Task: estimate the r2SCAN+SOC result for Al1 Bi1 S2 [C2/m] (remark: doubtful).
Answer: electronic DOS in a window of about ±0.4 eV centered on the Fermi energy 0.131 states/eV per atom

Q: What does DFT (LDA) give for Au1 Ba1 Ni1 Sn2 [P4/nmm] (remark: doubtful: it includes the strain energy of another functional's geometry)?
A: The enthalpy of formation is -0.54 eV/atom.

Task: estimate the SevenNet-l3i5 (machine-learned potential) result for Al1 Ni2 Ti2 [P4/mbm] (remark: without LO-TO splitting).
Answer: top zone-centre optical mode 320 cm-1

Task: estimate the HSE12s result for the point defect V_I× (5-fold site) in I4 Li2 Mg1 [Cmmm] (cell size N_atoms = 42).
Answer: calculated width of the largest electronic gap close to EF 2.918 eV, calculated energy of the lowest unoccupied state relative to the highest occupied state 1.070 eV, total spin magnetic moment of the cell 1 Bohr magnetons and maximum spin magnetic moment on a single atom 0.091 Bohr magnetons